## Pd-Cu-Sn compound PdCuSn2 [Pnnm, No. 58]
GGA-PBEsol results
calculated electronic band gap: 0.00 eV

## WIrO4 (tungsten iridium oxide) [Pmmm, No. 47], +0.5% [100] uniaxial strain
vdW-DF-cx results
calculated electronic band gap: 0.00 eV

## In3GaTe4 (indium gallium telluride), free-standing 2D crystal
LDA results
calculated electronic band gap: 1.45 eV

## SnCdO2 [P4/nmm]
HSE06@PBE results
calculated electronic band gap: 1.52 eV

## 2H-aluminum nitride, +2.4% [11-20] uniaxial strain
HSE06@PBE results
calculated electronic band gap: 5.20 eV
lab value: unstrained AlN (P63mc): band gap 6.0 eV (direct)

## RbO3Cl [R3m, No. 160], -0.8% [1-100] uniaxial strain
PBE+D3(BJ) results
calculated electronic band gap: 5.33 eV

## Ga2NP [P3m1], -4.5% biaxial strain in the (0001) plane
LDA results
calculated electronic band gap: 0.00 eV

## SrPbSn2O6 (strontium lead tin oxide) [Pmm2, No. 25], cell parameters taken from BaPbSn2O6
GGA-PBE results
remark: doubtful
calculated electronic band gap: 0.74 eV

## WMoO6 (tungsten molybdenum oxide) [P4cc, No. 103], -2.4% (001) biaxial strain
HSE06@PBE results
calculated electronic band gap: 2.63 eV

## InAg3O2 (indium silver oxide) [Cmme, No. 67], pressure: 6 GPa
r²SCAN results
calculated electronic band gap: 0.00 eV

## WReS2Se2 [P3m1]
vdW-DF2 results
calculated electronic band gap: 0.00 eV

## cadmium fluoride, free-standing 2D crystal
HSE results
calculated electronic band gap: 5.99 eV

## BaSrRu2O6 (barium strontium ruthenium oxide) [Amm2, No. 38], +1% (010) biaxial strain
rSCAN results
calculated electronic band gap: 0.00 eV

## BiSb3Te6, free-standing 2D crystal
GGA-PBE results
remark: doubtful: the k-points may have missed a band edge, or a crossing of bands
calculated electronic band gap: 0.77 eV

## α-SnO [P4/nmm]
optB86b-vdW results
remark: doubtful: the gap is so narrow that the bands may be crossed or inverted
calculated electronic band gap: 0.12 eV
lab value: band gap 0.7 eV (indirect, approximate)

## ZnCdSi2S6 [R3, No. 146], [11-20]–[1-100] shear strain: +1.12%
GGA-PBEsol results
calculated electronic band gap: 1.40 eV